Calculated properties

- monoclinic ordered V5In0.5Ga0.5 (C2/m, no. 12), -1% biaxial strain in the (100) plane: DFT-r2SCAN (remark: without LO-TO splitting) highest optical phonon frequency at Γ 334 cm^-1
- cubic ordered Sr0.5Ca0.5Ag (Fm-3m, no. 225): DFT-PBEsol (remark: without LO-TO splitting) highest optical phonon frequency at Γ 164 cm^-1